First-principles data

Task: estimate the r2SCAN meta-GGA result for Mn$_{2}$Ni$_{3}$ (R$\bar{3}$m) ((10$\bar{1}$0)-plane biaxial strain: -3.6%).
Answer: spin polarisation near the Fermi level -35.57 %